[r2SCAN+rVV10] rhombohedral PbHgZn2S4 (#160): harmonic average of the effective mass of holes over crystal directions = 0.568 m₀
[r2SCAN] rhombohedral LaInS2 (#166): harmonic average of the effective mass of holes over crystal directions = 0.325 m₀
[PBEsol] Hf2Nb3V3S12 (P1) (remark: doubtful): harmonic average of the effective mass of holes over crystal directions = 1.795 m₀
[r2SCAN] orthorhombic ordered Al0.5Ga1.5SiO5 (#34): harmonic average of the effective mass of holes over crystal directions = 3.710 m₀, highest zone-center phonon frequency of the computed cell = 1083 cm⁻¹, mixing energy relative to Al2SiO5 and Ga2SiO5 in the Pnnm structure = 4.354 meV atom⁻¹
[LDA] tetragonal Cs2MoF5 (#123) (remark: not the ground state; doubtful): harmonic average of the effective mass of holes over crystal directions = 2.634 m₀
[HSE06] tetragonal LaNaOS (#129) (remark: doubtful): harmonic average of the effective mass of holes over crystal directions = 0.807 m₀
[r2SCAN] monoclinic LaBiO4 (#15) (remark: doubtful): harmonic average of the effective mass of holes over crystal directions = 2.344 m₀
[r2SCAN+D3(BJ)-ATM] triclinic ordered ZrTa2.5Nb0.5O6 (#1): harmonic average of the effective mass of holes over crystal directions = 2.520 m₀
[mBEEF] tetragonal Cs2Rb2OBr2 (#139) (remark: doubtful): harmonic average of the effective mass of holes over crystal directions = 1.553 m₀
[SCAN] Na3TaSe4 (I-42m) (remark: doubtful): harmonic average of the effective mass of holes over crystal directions = 1.806 m₀
[r2SCAN+D3(BJ)+SOC] monoclinic AgAuGa2Se4 (#10): harmonic average of the effective mass of holes over crystal directions = 0.611 m₀, mixing energy relative to AuGaSe2 and AgGaSe2 in the P42/m structure = 1.441 meV atom⁻¹
[MGGAC] cubic Cs2SnH6 (#225): harmonic average of the effective mass of holes over crystal directions = 1.588 m₀
[r2SCAN] monoclinic ordered Mg0.5Zn1.5GeO4 (#8): harmonic average of the effective mass of holes over crystal directions = 1.371 m₀, highest zone-center phonon frequency of the computed cell = 708.3 cm⁻¹
[PBEsol] tetragonal Li2CdPbO4 (#121) (remark: doubtful): harmonic average of the effective mass of holes over crystal directions = 2.416 m₀
[mBJ] tetragonal NaHg2GaTe4 (#121): harmonic average of the effective mass of holes over crystal directions = 0.293 m₀
[HSE06] Cs2Ti2O5 (C2/m) (remark: doubtful): harmonic average of the effective mass of holes over crystal directions = 2.409 m₀